DFT results

| Crystal | Symmetry | Case | Functional | Remark | Result |
|---|---|---|---|---|---|
| trigonal Zn$_{13}$Al$_2$Cd$_9$O$_{24}$ | P31m | middle pair | DFT-r2SCAN | doubtful: the moment doesn't fit the electron count, so bands are partly filled on this k-mesh | net spin magnetisation per cell 0.855 Bohr magnetons; largest atomic spin magnetic moment 0.029 Bohr magnetons |
| orthorhombic Ni$_4$Pt$_3$ | Immm | (010) slab, 8.9 Å film | DFT-r2SCAN | - | E$_{surf}$ 2.28 J m⁻² |
| Ta2MoGa2 | P4/mbm | - | SG4 | - | ΔE$_f$ -0.26 eV atom⁻¹ |
| AlGeTe$_3$ | - | neutral missing Al atom in a sheet, 40-atom cell | r2SCAN+D3(BJ) | - | work function 5.48 eV |
| Ta3W | R-3m | - | DFT-HSE06 | - | theoretical energy gap 0.00 eV |
| α-cristobalite GeO2 | P41212 | (100) surface, 12.5 Å film | sX-LDA | - | VBM depth below vacuum 9.74 eV |
| triclinic TaTi$_2$Si$_5$Ge | P1 | - | DFT-r2SCAN | - | Si–neighbour distance averaged over the 10 closest atoms 2.683 Å |
| Ag3SO4F | P-43m | Cd substituting for Ag, 1 in 12 | DFT-r2SCAN | doubtful | energy of substitution -0.89 eV |
| monoclinic Pd$_3$Cu$_3$TiY | Pm | - | DFT-HSE06 | - | atomic volume 15.4 Å^3/atom |
| triclinic CaAsSe$_3$ | P1 | S incorporated on the As sublattice (site 1 of 2), 1 in 6 | DFT-PBEsol | - | unit-cell edge length a 5.754 Å; lattice parameter b 5.700 Å; lattice parameter c 8.270 Å; avg. dopant–NN distance (3 neighbors) 2.427 Å; atomic volume change ΔΩ/Ω$_0$ -0.609 % |
| tetragonal AlSr$_2$BaO$_4$F | I4/mcm | Y incorporated on the Sr sublattice, 1 in 8 | BLYP | - | net spin magnetisation per cell 1 Bohr magnetons; largest atomic spin magnetic moment 0.495 Bohr magnetons |
| tetragonal PtSr$_2$NSb | P4/mmm | In incorporated on the Sb sublattice, 1 in 6 | DFT-PBEsol | - | near-Fermi-level density of states (DOS, window half-width ≈ 0.4 eV) 0.349 states/eV per atom |
| SrScCuTe3 | P21/m | (010) surface, 6.3 Å film | DFT-HSE06 | - | VBM depth below vacuum 4.77 eV |
| orthorhombic ZnHgS$_2$ | Pmc2$_1$ | (010) slab, 6.9 Å film | DFT-PBEsol | - | theoretical energy gap 1.32 eV |
| trigonal CuPt$_2$ | P3m1 | neutral missing Cu atom (next to 5 Cu and 7 Pt), 36-atom cell | DFT-r2SCAN | - | near-Fermi-level density of states (DOS, window half-width ≈ 0.4 eV) 0.786 states/eV per atom |
| triclinic AlGa$_6$InSb$_8$ | P1 | neutral missing Ga atom (site 5 of 6), 32-atom cell, from the pure elements | DFT-r2SCAN | doubtful | E$_f$ 2.50 eV |